Calculated properties

Within r2SCAN meta-GGA, a neutral vanadium-on-W antisite defect in VTiW₂O₈ in No. 71 (36-atom cell) (remark: not the ground state) is found to have a D(E) averaged from about 0.4 eV below to about 0.4 eV above EF of 0.272 states/eV per atom, a spin polarisation of the electronic states near the Fermi level of 63.93 %, a net spin magnetisation per cell of 9.969 Bohr magnetons and a maximum local spin moment of 1.630 Bohr magnetons. B1 potassium fluoride(001) (16.3 Å film) was studied in r2SCAN meta-GGA, where its CBM depth below vacuum equals 0.34 eV. A free-standing 2D crystal of ZrHfS₄ in No. 10 (1 layer) was studied in DFT-LDA, where its ionization potential equals 6.52 eV. Within DFT-LDA, Sb on a lattice site (SbTe) in trigonal tellurium in No. 152 (1 in 27) (remark: doubtful: it includes the strain energy of another functional's geometry) is found to have a substitution energy E_sub of -0.13 eV. Within DFT (PBEsol), W₂NbSi₆(001) in No. 69 (6.8 Å film) is found to have a surface energy σ of 2.50 J m⁻². Within DFT (PBE), PdTeSe(112̄0) in No. 156 (5.9 Å film) is found to have a surface energy σ of 0.53 J m⁻². Within PBE+D3(BJ), a sheet of MoSeTe in Pmma (2 layers) is found to have a CBM depth below vacuum of 3.94 eV. TiGeSi₂N₄O₂ in No. 1 was studied in SevenNet-l3i5 (machine-learned potential), where its V/N equals 13.7 A^3/atom. Within DFT (PBEsol), a neutral Ni-on-Ru antisite defect (NiRu) in NiRu in No. 166 (32-atom cell, Ru-rich) is found to have an E_f of -0.67 eV. Within DFT (PBEsol), a free-standing 2D crystal of SO₆I₂ in No. 15 (1 layer) is found to have a computed smallest valence-to-conduction band gap at the same k-point of 2.243 eV. Within DFT-LDA, Ni₂FeMn(100) in No. 119 (3.6 Å film) is found to have a D(E) averaged from about 0.2 eV below to about 0.2 eV above EF of 1.042 states/eV per atom, a spin polarisation of the electronic states near the Fermi level of -62.58 % and a maximum local spin moment of 4.282 Bohr magnetons. Within MACE-MPA-0 (machine-learned potential), SRO (SrRuO₃) in No. 140 is found to have an E_f of -1.92 eV atom⁻¹.